First-principles data

formula  space group  case  functional  result
trigonal scandium ruthenium nitride (Sc₅RuN₆)  P-3m1  -  DFT (PBEsol)  calculated bandgap 0.00 eV
HgMg3S3Se  P3m1  on the lattice of HgCd3S3Se  DFT (PBE)  mean nearest-neighbour (NN) spacing 2.586 angstrom; mean bond length between the Mg site and its 4 nearest neighbours 2.579 angstrom